First-principles data

When U2Pd2Sn in P4/mbm is calculated with r2SCAN, the PDOS(E<sub>F</sub>) of uranium 6d orbitals per eV per atom of U is 0.60, the PDOS(E<sub>F</sub>) of uranium 5f orbitals per eV per atom of U is 1.43, the PDOS(E<sub>F</sub>) of palladium 4d orbitals per eV per atom of Pd is 0.15, the PDOS(E<sub>F</sub>) of tin 5s orbitals per eV per atom of Sn is 0.018 and the PDOS(E<sub>F</sub>) of tin 5p orbitals per eV per atom of Sn is 0.34.